First-principles data

Q: What does HISS+SOC give for a (010)-oriented surface of BaCaHgBi2 (Cmc21, #36) (9.3 Å film)?
A: The theoretical electronic band gap is 0.19 eV.

Task: estimate the HSE06 hybrid DFT result for a (100)-oriented surface of VGa3 (I4/mmm, #139) (3.7 Å film).
Answer: theoretical electronic band gap 0.00 eV

Task: estimate the HSE06 hybrid DFT result for Ir2As2TeSe (P21, #4).
Answer: theoretical electronic band gap 1.72 eV

Q: What does HSE06 hybrid DFT give for a (100)-oriented surface of Zr5GaSn2 (I4/mcm, #140) (11.1 Å film)?
A: The theoretical electronic band gap is 0.00 eV.

Task: estimate the HSE06@PBE result for Al5PSb2As2 (Cm, #8).
Answer: theoretical electronic band gap 1.44 eV

Task: estimate the HISS result for a (100)-oriented surface of AgIn (P21/m, #11) (13.0 Å film).
Answer: theoretical electronic band gap 0.00 eV

Task: estimate the WC result for Ni2Cu3Ag3Al2 (Pm, #6).
Answer: theoretical electronic band gap 0.00 eV

Q: What does DFT (PBEsol) give for Pd2AuAgSn4 (P-3m1, #164)?
A: The theoretical electronic band gap is 0.00 eV.

Task: estimate the HSE06 hybrid DFT result for EuPdP (P63/mmc, #194).
Answer: theoretical electronic band gap 0.00 eV

Q: What does HSE06 hybrid DFT give for a (100)-oriented surface of BaMg2Sn2 (P4/nmm, #129) (7.3 Å film)?
A: The theoretical electronic band gap is 0.00 eV.

Q: What does HISS give for a (010)-oriented surface of Ba3SiI2 (Fddd, #70) (10.4 Å film)?
A: The theoretical electronic band gap is 0.87 eV.

Q: What does DFT (PBEsol) give for the (10-10) surface of MoCr2 (P63/mmc) (12.4 Å film)?
A: The theoretical electronic band gap is 0.00 eV.

Q: What does DD-r2SCANH give for Sr2In3GaS8 (P222)?
A: The theoretical electronic band gap is 4.10 eV.

Task: estimate the HSE03 result for a (11-20)-oriented surface of Hf2CSe (R3m, #160) (10.1 Å film).
Answer: theoretical electronic band gap 0.00 eV

Q: What does HSE06 hybrid DFT give for Hf2PdGe2 (P4/mbm, #127)?
A: The theoretical electronic band gap is 0.00 eV.

Task: estimate the DFT (PBEsol) result for ZnCdSiF8 (Cm, #8).
Answer: theoretical electronic band gap 3.97 eV

Q: What does DD-RSH-CAM give for CsMgAgS2 (Cmme, #67)?
A: The theoretical electronic band gap is 4.23 eV.

Task: estimate the HSE06 hybrid DFT result for YAuIn (P-62m).
Answer: theoretical electronic band gap 0.00 eV

Task: estimate the HSE06 hybrid DFT result for the (11-20) surface of SrCuBi (P63/mmc) (9.2 Å film).
Answer: theoretical electronic band gap 0.91 eV

Q: What does HISS+SOC give for Ga5N2P2Sb (R3m, #160)?
A: The theoretical electronic band gap is 0.00 eV.

Task: estimate the DFT (PBEsol) result for a (100)-oriented surface of zircon-type holmium chromate (10.7 Å film) (remark: doubtful).
Answer: theoretical electronic band gap 0.00 eV

Q: What does N12-SX give for the (100) surface of Mg2SnSiP4 (I-4) (11.6 Å film)?
A: The theoretical electronic band gap is 1.69 eV.

Task: estimate the HSE06 hybrid DFT result for a (001)-oriented surface of Mg2YGa4 (C2/c, #15) (8.6 Å film).
Answer: theoretical electronic band gap 0.00 eV

Task: estimate the HISS result for Ti2FeIr2PdGa2 (P-4m2, #115).
Answer: theoretical electronic band gap 0.00 eV

Task: estimate the evGW@r2SCAN result for BiSbS3 (C2/m, #12).
Answer: theoretical electronic band gap 1.15 eV

Q: What does DFT-LDA give for the (11-20) surface of La3Bi2S (P-3m1) (8.9 Å film)?
A: The theoretical electronic band gap is 0.00 eV.

Task: estimate the r2SCAN meta-GGA result for a (11-20)-oriented surface of MgLa2NbO6 (R-3, #148) (8.6 Å film).
Answer: theoretical electronic band gap 0.00 eV

Task: estimate the HISS+SOC result for a (001)-oriented surface of WTiO4 (P21, #4) (15.2 Å film).
Answer: theoretical electronic band gap 0.67 eV

Q: What does r2SCAN meta-GGA give for BaSrSbCl (R3m, #160)?
A: The theoretical electronic band gap is 1.27 eV.

Q: What does r2SCAN+SOC give for the (100) surface of Cu7GaSi2 (I4/mmm) (7.9 Å film)?
A: The theoretical electronic band gap is 0.00 eV.

Q: What does MS1 give for Zr3ON (R3c, #161)?
A: The theoretical electronic band gap is 0.00 eV.

Task: estimate the r2SCAN+D3(BJ)-ATM result for a (100)-oriented surface of tetragonal zircon bismuth vanadate (7.3 Å film).
Answer: theoretical electronic band gap 3.42 eV